Simulation summary

compound; space group; method; ρ [g cm⁻³]; energy relative to competing phases [meV per atom]; electronic DOS g(EF) [per eV per atom]
Al₃AuY₃; C2/m; PBEsol; 5.66; 38; 0.77